First-principles data

[r2SCAN] AgCu4Al3 (P3m1), (11-20) surface, 6.8 Å film: density of states within about 0.2 eV of the Fermi level = 0.324 states/eV per atom